DFT results

Q: What does SOGGA give for a neutral vacant Sr site in Sr₂Mg₆Zn₃ (P31m) (supercell of 33 atoms)?
A: The D(E) averaged from about 0.4 eV below to about 0.4 eV above EF is 0.610 states/eV per atom.

Task: estimate the DFT-r2SCAN result for Sr-site Rb in double perovskite Sr₂AlTaO₆ (1 out of 8).
Answer: cell length a 7.804 angstrom, mean dopant-site bond length (CN = 12) 2.826 angstrom and relative change in volume per atom 0.647 %

Task: estimate the r2SCAN+D3(BJ)-ATM result for a neutral vacant Ba site (3-fold site) in Ba₄N₂HBr (R3̄m) (32-atom cell, chemical potentials of the pure elements).
Answer: defect formation enthalpy ΔHf 4.08 eV

Task: estimate the PET-OMAD-S (machine-learned potential) result for a neutral Sn vacancy in Sn3PtS7Te (R3m) (24-atom cell, from the pure elements).
Answer: defect formation enthalpy ΔHf 1.77 eV

Task: estimate the mBEEF result for a (100) film of Mg2Zn2Al (about 13 Å thick (on the ordered crystal's own axes), with Pb for the outermost Mg) (remark: doubtful).
Answer: D(E) averaged from about 0.2 eV below to about 0.2 eV above EF 0.390 states/eV per atom

Q: What does vdW-DF3-opt1 give for Ge-site Sn in A15 Nb₃Ge (Pm3̄n) (1 out of 8)?
A: The D(E) averaged from about 0.4 eV below to about 0.4 eV above EF is 1.100 states/eV per atom.

Task: estimate the DFT-HSE06 result for the (112̄0) surface of Hg₂Zn₃Se₂Te₃ (R3m) (8.6 Å thin film).
Answer: EA 4.00 eV

Q: What does AM05 give for MgSc₂GeO₆ (R3) (remark: doubtful: it includes the strain energy of another functional's geometry)?
A: The heat of formation is -2.80 eV per atom.

Task: estimate the DFT (LDA) result for a free-standing 2D crystal of Hf₂PtSe₃Te₃.
Answer: calculated largest Eg near the Fermi energy 0.292 eV and calculated highest occupied to lowest unoccupied eigenvalue gap 0.292 eV

Task: estimate the DFT-r2SCAN result for the (010) surface of V₃WRu₂ (Cmmm) (6.4 Å thin film).
Answer: D(E) averaged from about 0.2 eV below to about 0.2 eV above EF 1.104 states/eV per atom

Task: estimate the MACE-MPA-0 (machine-learned potential) result for the (112̄0) surface of Ta₂W₂Mo (R3̄m) (9.0 Å thin film).
Answer: surface energy per unit area 2.90 J/m^2

Task: estimate the rev-vdW-DF2 result for a free-standing 2D crystal of PbZnSe₂ (P6₃mc) (2L).
Answer: energy of cleavage 1.17 J/m^2

Q: What does DFT (LDA) give for the (101) surface of MnGaSi (I4/mmm) (8.7 Å thin film) (remark: doubtful: it includes the strain energy of another functional's geometry)?
A: The surface energy per unit area is 2.08 J/m^2.

Q: What does TM give for the (001) surface of CsI₄ (P2₁/c) (20.4 Å thin film)?
A: The EA is 3.52 eV.

Q: What does DFT (LDA) give for the (100) surface of In5P2As3 (I-4m2) (8.5 Å film)?
A: The IP is 5.17 eV.

Task: estimate the r2SCAN+SOC result for Sc2Cu3 (I4/mmm).
Answer: D(E) averaged from about 0.4 eV below to about 0.4 eV above EF 0.572 states/eV per atom

Q: What does BEEF-vdW give for Hg₂NbF₆ (P3̄1m) (remark: doubtful: it includes the strain energy of another functional's geometry)?
A: The heat of formation is -2.41 eV per atom.

Q: What does DFT (LDA) give for Zr₂TiIr₂In₃ (Amm2)?
A: The D(E) averaged from about 0.2 eV below to about 0.2 eV above EF is 0.402 states/eV per atom.

Task: estimate the DFT-PBEsol result for IrRhZnSn (F-43m).
Answer: D(E) averaged from about 0.2 eV below to about 0.2 eV above EF 0.546 states/eV per atom and ⟨vF⟩ 3.984 10⁵ m/s

Task: estimate the DFT-r2SCAN result for Ga-site Zn (site 3 of 3) in InGa₅As₆ (P4̄m2) (1 out of 20).
Answer: cell length a 4.046 angstrom, c 17.31 angstrom, mean dopant-site bond length (CN = 4) 2.441 angstrom and relative change in volume per atom -0.172 %

Q: What does DFT-PBEsol give for the (010) surface of Ta₃Nb₂VC₆ (C2/m) (9.3 Å thin film)?
A: The D(E) averaged from about 0.2 eV below to about 0.2 eV above EF is 0.433 states/eV per atom.

Task: estimate the r2SCAN+rVV10 result for N-site B (next to 3 Mo and 3 Ru) in TiMo₂RuN₄ (P3̄m1) (1 out of 16).
Answer: D(E) averaged from about 0.4 eV below to about 0.4 eV above EF 0.542 states/eV per atom

Q: What does DFT-PBEsol give for the (101̄0) surface of V₄In₂CN (P3̄m1) (12.9 Å thin film)?
A: The D(E) averaged from about 0.2 eV below to about 0.2 eV above EF is 0.777 states/eV per atom, the DOS spin polarization near EF is 3.37 % and the maximum local spin moment is 0.734 μB.

Q: What does DFT-r2SCAN give for a neutral Ge vacancy in V6Ge2P (P31m) (27-atom cell, from the pure elements)?
A: The defect formation enthalpy ΔHf is 2.41 eV.